First-principles data

We ran ωB97M-V/SMD//B3LYP-D4 with 12 explicit outer waters plus a DLPNO-CCSD(T) correction found without them on [Ru(C$_3$H$_2$O$_4$)(H$_2$O)$_4$](aq) + H$_2$O ⇌ [Ru(C$_3$H$_2$O$_4$)(OH)(H$_2$O)$_4$]⁻(aq) + H⁺(aq) (ligand, in any protonation state: malonate) (remark: the same calculation in ωB97M-V/SMD missed its lab check; the method's mean absolute error on like measurements is 1.9 log units) and found that its pKa at 25 °C is 15.2.
We ran ωB97M-V//ωB97X-D3(BJ) on the gas-phase dissociative electron attachment e⁻ + Pt(CO)3(SMe2) → Pt(CO)2(SMe2)⁻ + CO (remark: not checked against measurements) and found that its thermochemical threshold energy at 0 K is 0.32 eV.
We ran r2SCAN on HSE06 geometries on Fe$_{Ti}$ in rutile titania (charge -1, spin 5/2, about D2h symmetry, nucleus: O with 3 Ti at 1.95 to 1.98 Å, 4.52 Å from the atom with the most spin, mean of 2 alike) (remark: in a test radical the isotropic part was over 25% off the all-electron value) and found that its isotropic ¹⁷O hyperfine coupling a is -0.32 MHz and its axial ¹⁷O hyperfine coupling b (A∥ = a + 2b) is -0.19 MHz.
When a Zn atom (bonded to 4 O; 3.57 Å from the defect) at an O vacancy holding two H (charge 0; as two H on metals; the missing O was bonded to 1 In and 3 Zn; nearest metals Zn at 1.8 Å, In at 1.8 Å, Zn at 2.2 Å, Zn at 2.7 Å and In at 3.2 Å) in amorphous indium zinc oxide with an atomic In:Zn ratio of 1:2 is calculated with r2SCAN (remark: not checked against measurements; a learned potential made the glass; with the core hole its sign may differ), the initial-state Zn 1s binding-energy shift (relative to its element's mean in the defect-free film) is 0.10 eV and the initial-state Zn 1s binding-energy shift (relative to the same atom without the defect) is -0.12 eV.
We ran PBEsol (partly with r2SCAN force constants) + T-matrix and Boltzmann transport on B$_{Ga}$ in corundum-type gallia (q = +4, B relaxed off-site, no electron–phonon scattering, defect density 1e20 cm⁻³) (remark: the same calculation in r2SCAN missed its lab check on dopants that give free carriers; the defect's scattering is probably a little low; rough, as an atom is too loosely held to be harmonic) and found that its lattice thermal conductivity at 300 K (perpendicular to c) is 8.54 W/(m K) and its lattice thermal conductivity at 300 K (along c) is 9.89 W/(m K).
When an O atom (bonded to 3 In and 1 Zn; 2.51 Å from the defect) at an O vacancy holding one H (charge -1; as H on metal; the missing O was bonded to 1 In, 1 Ga and 2 Zn; nearest metals Zn at 1.6 Å, Ga at 1.7 Å, Zn at 2.0 Å, In at 2.6 Å and Zn at 3.2 Å) in amorphous phase of In-Ga-Zn-O with 4:2:3 cation stoichiometry is calculated with r2SCAN (remark: such values missed their lab check; a learned potential made the glass; it may ionize in a larger cell; metals trap two of the electrons, and in HSE06 such forms are almost never as stable as charge +1), the quadrupole coupling C_Q of ¹⁷O is 1.91 MHz and the field-gradient asymmetry η is 0.75.
We ran RPBE at r2SCAN's lattice on Mg on Si's site next to vanadium (V, which isn't a vacancy) on Si's site in 4H-SiC (P63mc) (4H polytype, charge -1, Cs symmetry, local vibrational mode: the 2nd highest of 5, mostly of atoms other than the defect's Mg, in a phonon gap) (remark: its lab check passed, but had no case like this; the structure may be metastable in r2SCAN) and found that its harmonic wavenumber is 704 cm-1.
When the reaction Ti(CH3)2Cp2* → Ti(CH3)Cp2* + CH3* on Si-terminated C54-TiSi2(111) precovered with 7.7 CH3 per nm² (1.82 nm² cell) is calculated with harmonic transition-state theory on RPBE//rev-vdW-DF2 (remark: the surface itself rearranges; may be too fast, as any rise to the separated fragments isn't counted), the log10 of the reaction probability per collision from the gas (300 °C, if the layer doesn't block it) is -24.1.